Calculated properties

## gas-phase reaction MoOCl4 + SiF(OSiH3)3 → MoOCl3F + SiCl(OSiH3)3, second reactant: a molecular model of a fluoride; surface modeled: silica
ωB97M-V//ωB97X-D3(BJ) results
remark: not checked against measurements
reaction enthalpy at 298 K: 33.5 kJ/mol
Gibbs energy of reaction at 100 °C and 1 bar: 22.9 kJ/mol
Gibbs energy of reaction at 200 °C and 1 bar: 20.6 kJ/mol
Gibbs energy of reaction at 300 °C and 1 bar: 18.3 kJ/mol
Gibbs energy of reaction at 400 °C and 1 bar: 16.0 kJ/mol

## gas-phase reaction PH3 → PH2 + H
RPBE//PBE0-D3(BJ) results
reaction enthalpy at 298 K: 323.8 kJ/mol

## gas-phase reaction GeMe3(StBu) → GeMe3(SH) + Me2C=CH2
r2SCAN-D4//PBE0-D3(BJ) results
remark: not checked against measurements
reaction enthalpy at 298 K: 66.2 kJ/mol

## the gas-phase reaction LaCl3 + H2O → LaCl2(OH) + HCl
CCSD(T)//PBE0-D3(BJ) results
remark: not checked against measurements
reaction enthalpy at 298 K: 41.0 kJ/mol

## gas-phase reaction Ru(EtCp)(dmpd) + H2 → Ru(EtCp)H + Hdmpd, dmpd: 2,4-dimethylpentadienyl
ωB97M-V//PBE0-D3(BJ) results
remark: not checked against measurements; unsure, as CCSD(T) disagrees
reaction enthalpy at 298 K: 268.9 kJ/mol
Gibbs energy of reaction at 298 K and 1 bar: 233 kJ/mol
Gibbs energy of reaction at 500 K and 1 bar: 210 kJ/mol
Gibbs energy of reaction at 700 K and 1 bar: 189 kJ/mol

## gas-phase protolysis Ru(CH3)Cp(CO)2 + HCl → RuCpCl(CO)2 + CH4
PW6B95-D3(BJ)//ωB97X-D3(BJ) results
remark: the same calculation in ωB97M-V missed its lab check on transition metals' reaction enthalpies
reaction enthalpy at 298 K: -104.6 kJ/mol

## Ir(Me-amd)(CO) + HCl → IrH(Me-amd)Cl(CO) (oxidative addition, gas phase), Me-amd: N,N'-dimethylacetamidinate
r2SCAN-D4//ωB97X-D3(BJ) results
remark: the same calculation in ωB97M-V missed its lab check on transition metals' reaction enthalpies
reaction enthalpy at 298 K: -222.4 kJ/mol

## gas-phase reaction AlH2(dmap) → AlH(dmap) + H, dmap: 1-dimethylamino-2-propoxide
r2SCAN-D4//PBE0-D3(BJ) results
remark: not checked against measurements
reaction enthalpy at 298 K: 353.8 kJ/mol

## gas-phase reaction Si(NMe2)4 + H2O → Si(NMe2)3(OH) + HNMe2
ωB97M-V//PBE0-D3(BJ) results
remark: not checked against measurements
reaction enthalpy at 298 K: -39.9 kJ/mol
Gibbs energy of reaction at 298 K and 1 bar: -54 kJ/mol
Gibbs energy of reaction at 500 K and 1 bar: -63 kJ/mol
Gibbs energy of reaction at 700 K and 1 bar: -72 kJ/mol

## gas-phase reaction Mo(CO)5 + Si(NH2)(OSiH3)3 → MoH(NHSi(OSiH3)3)(CO)5, second reactant: a molecular model of an amino group on oxide; surface modeled: silicon oxynitride
r2SCAN-D4//ωB97X-D3(BJ) results
remark: not checked against measurements; the pair has a much lower bound form, so the molecule may stay on the site instead; the product's new H bridges the metal and a ligand's carbon
reaction enthalpy at 298 K: 44.1 kJ/mol

## the gas-phase protolysis NbF5 + HCl → NbClF4 + HF
CCSD(T)//ωB97X-D3(BJ) results
remark: the same calculation in ωB97M-V missed its lab check on transition metals' reaction enthalpies
reaction enthalpy at 298 K: 26.8 kJ/mol

## the gas-phase reaction CH2CHNH2 → C2H2 + NH3
r2SCAN-D4//PBE0-D3(BJ) results
remark: not checked against measurements
reaction enthalpy at 298 K: 156.3 kJ/mol

## ligand redistribution IrCl(CO)3(g) + BH3(g) → IrH(CO)3(g) + BH2Cl(g)
ωB97M-V//ωB97X-D3(BJ) results
remark: not checked against measurements
reaction enthalpy at 298 K: -30.3 kJ/mol
Gibbs energy of reaction at 100 °C and 1 bar: -38.3 kJ/mol
Gibbs energy of reaction at 200 °C and 1 bar: -40.7 kJ/mol
Gibbs energy of reaction at 300 °C and 1 bar: -43.0 kJ/mol
Gibbs energy of reaction at 400 °C and 1 bar: -45.4 kJ/mol

## gas-phase oxidative addition Ru(chd)(CO)2 + SiH4 → RuH(SiH3)(chd)(CO)2, chd: 1,3-cyclohexadiene
PBE0-D3(BJ)//ωB97X-D3(BJ) results
remark: the same calculation in ωB97M-V missed its lab check on transition metals' reaction enthalpies; the bond is only partly broken in the product
reaction enthalpy at 298 K: -110.9 kJ/mol

## gas-phase reaction MoOF4 + Si(OCH3)(OSiH3)3 → MoO(OSi(OSiH3)3)F3 + CH3F, second reactant: a molecular model of a methoxy group; surface modeled: silica
PW6B95-D3(BJ)//ωB97X-D3(BJ) results
remark: not checked against measurements; the new group bends back onto the metal, which a surface may not allow
reaction enthalpy at 298 K: -24.3 kJ/mol

## the gas-phase protolysis MoO2Br2 + CH3OH → MoO2(CH3O)Br + HBr
PBE0-D3(BJ)//ωB97X-D3(BJ) results
remark: the same calculation in ωB97M-V missed its lab check on transition metals' reaction enthalpies
reaction enthalpy at 298 K: 12.5 kJ/mol

## gas-phase abstraction WH2Cp2 + CH3 → WHCp2 + CH4
r2SCAN-D4//ωB97X-D3(BJ) results
remark: the same calculation in ωB97M-V missed its lab check on transition metals' reaction enthalpies; strong spin-orbit coupling is left out
reaction enthalpy at 298 K: -119.0 kJ/mol

## gas-phase reaction Al(N(CH3)2)2Cp → AlCp + CH3N(CH3)N(CH3)CH3
CCSD(T)//PBE0-D3(BJ) results
remark: not checked against measurements
reaction enthalpy at 298 K: 262.7 kJ/mol

## gas-phase reaction WOCl → WO + Cl
optB88-vdW//PBE0-D3(BJ) results
remark: spin-orbit coupling is treated only roughly; a ground state's spin is unsure
reaction enthalpy at 298 K: 434.2 kJ/mol

## gas-phase oxidative-addition pathway from Co(CH2CHCH2)(CO)2 + H2O to CoH(CH2CHCH2)(OH)(CO)2
ωB97M-V//ωB97X-D3(BJ) results
remark: this method missed its lab check on transition metals' reaction enthalpies; a species has a lower, rearranged form
reaction enthalpy at 298 K: 84.5 kJ/mol
Gibbs energy of reaction at 100 °C and 1 bar: 142.3 kJ/mol
Gibbs energy of reaction at 200 °C and 1 bar: 157.4 kJ/mol
Gibbs energy of reaction at 300 °C and 1 bar: 172.4 kJ/mol
Gibbs energy of reaction at 400 °C and 1 bar: 187.0 kJ/mol

## gas-phase reaction Fe(Me-amd)2 + H2O → Fe(OH)(Me-amd) + HMe-amd, Me-amd: N,N'-dimethylacetamidinato
r2SCAN-D4//PBE0-D3(BJ) results
remark: not checked against measurements; a ground state's spin is unsure
reaction enthalpy at 298 K: 26.8 kJ/mol

## homogeneous gas-phase silylation step MoCl5 + SiH2Cl2 → Mo(SiHCl2)Cl4 + HCl
ωB97M-V//ωB97X-D3(BJ) results
remark: not checked against measurements
reaction enthalpy at 298 K: 20.5 kJ/mol
Gibbs energy of reaction at 100 °C and 1 bar: 28.4 kJ/mol
Gibbs energy of reaction at 200 °C and 1 bar: 30.8 kJ/mol
Gibbs energy of reaction at 300 °C and 1 bar: 33.1 kJ/mol
Gibbs energy of reaction at 400 °C and 1 bar: 35.4 kJ/mol

## the gas-phase reaction MoOCl4 + SiH(OSiH3)3 → MoH(O)Cl3 + SiCl(OSiH3)3, second reactant: a molecular model of a hydride; surface modeled: silica
PW6B95-D3(BJ)//ωB97X-D3(BJ) results
remark: not checked against measurements
reaction enthalpy at 298 K: -46.1 kJ/mol

## gas-phase reaction Ru(cymene) + Si(OH)4 → RuH(OSi(OH)3)(cymene), second reactant: a molecular model of a silanol, in a model with no Si-H; surface modeled: silica; cymene: p-cymene
PW6B95-D3(BJ)//ωB97X-D3(BJ) (ωB97X-V for some structures) results
remark: not checked against measurements
reaction enthalpy at 298 K: -180.1 kJ/mol

## the gas-phase reaction Al(N(CH3)2)3 → AlH(N(CH3)2)2 + CH3NCH2
RPBE//PBE0-D3(BJ) results
remark: not checked against measurements
reaction enthalpy at 298 K: 117.3 kJ/mol

## the gas-phase ligand exchange ZrCl4 + AlH3 → ZrHCl3 + AlH2Cl
CCSD(T)//ωB97X-D3(BJ) results
remark: not checked against measurements
reaction enthalpy at 298 K: 37.7 kJ/mol

## the gas-phase reaction Ti(CH3CH(CH3)O)4 → TiH(CH3CH(CH3)O)3 + CH3C(CH3)O
ωB97M-V//PBE0-D3(BJ) results
remark: not checked against measurements
reaction enthalpy at 298 K: 193.8 kJ/mol

## gas-phase reaction W(O)Et4 → W(O)HEt3 + C2H4
ωB97M-V//PBE0-D3(BJ) results
remark: not checked against measurements
reaction enthalpy at 298 K: 76.9 kJ/mol
Gibbs energy of reaction at 298 K and 1 bar: 28 kJ/mol
Gibbs energy of reaction at 500 K and 1 bar: -5 kJ/mol
Gibbs energy of reaction at 700 K and 1 bar: -36 kJ/mol

## gas-phase abstraction Ru(CH3)Cp(CO)2 + OH → Ru(CH2)Cp(CO)2 + H2O
r2SCAN-D4//ωB97X-D3(BJ) results
remark: the same calculation in ωB97M-V missed its lab check on transition metals' reaction enthalpies
reaction enthalpy at 298 K: -81.4 kJ/mol

## gas-phase reaction CH3CH(CH3)NCHCHNC(CH2)CH3 → CH3CHNCHCHNC(CH2)CH3 + CH3
ωB97M-V//PBE0-D3(BJ) results
reaction enthalpy at 298 K: 295.9 kJ/mol

## the gas-phase reaction Ge(NEt2)4 → GeH(NEt2)3 + EtN=CHMe
ωB97M-V//PBE0-D3(BJ) results
remark: not checked against measurements
reaction enthalpy at 298 K: 97.4 kJ/mol
Gibbs energy of reaction at 298 K and 1 bar: 32 kJ/mol
Gibbs energy of reaction at 500 K and 1 bar: -13 kJ/mol
Gibbs energy of reaction at 700 K and 1 bar: -57 kJ/mol

## ligand redistribution MoOCl3(g) + AlH3(g) → MoH(O)Cl2(g) + AlH2Cl(g)
r2SCAN-D4//ωB97X-D3(BJ) results
remark: not checked against measurements
reaction enthalpy at 298 K: -68.8 kJ/mol